Computed values

Calculations on tetragonal yttrium oxychloride (biaxially strained by +1.5% in the (001) plane) with GW (G₀W₀@PBEsol) yield a theoretical band gap of 6.8 eV.

With r2SCAN, we obtain for cristobalite-type BPO4 in I-4 (+1% uniaxial strain along [100]) a theoretical band gap of 8.2 eV.

With HSE06, we obtain for NaCl-type cadmium sulphide a theoretical band gap of 1.2 eV. Experiment gives CdS (hexagonal (greenockite)) a band gap of 2.42 eV (direct).

With PBE0@PBE, we obtain for wurtzite AlP in P63mc (at 0.5 GPa) a theoretical band gap of 3.3 eV. Experimentally, AlP (zinc blende, F-43m) at ambient pressure has a band gap of 2.43 eV (298 K).

With PBEsol, we obtain for ordered Si1.5Ge0.5C in Pmm2, orthorhombic (biaxially strained by +1.6% in the (010) plane) a theoretical band gap of 0.0 eV.

Calculations on hexagonal indium(III) nitride with r2SCAN+rVV10 (remark: doubtful: so small a gap may close between the k-points) yield a theoretical band gap of 0.1 eV. Measurements on InN (P63mc) find a band gap of 0.7 eV (wurtzite, 298 K, approximate).

Calculations on Al3BN4 in Pm, monoclinic with HSE06 yield a theoretical band gap of 5.5 eV.

Calculations on FeGeO3 in C2/c (+3% biaxial strain in the (001) plane, other dimensions held) with PBE yield a theoretical band gap of 0.0 eV.

With HSE06@PBE, we obtain for SnSi4Ge5 in Imm2 a theoretical band gap of 0.8 eV.

With HSE06@PBE, we obtain for PbZnSSe in Pmm2, orthorhombic a theoretical band gap of 0.5 eV.

With PBE, we obtain for ordered GeS0.5Te0.5 in P4/mmm, tetragonal (at 6 GPa) a theoretical band gap of 0.0 eV.

With PBE+rVV10L, we obtain for CaZnF4 in I41/amd a theoretical band gap of 4.3 eV.